Simulation summary

* Co5Ni (Cmmm): r2SCAN+rVV10 volume 10.6 Å³ per atom
* Rb2CuBr7 (I4/mmm): vdW-DF-C09 (remark: doubtful: the gap is so narrow that the bands may be inverted) mean electron effective mass 0.27 electron masses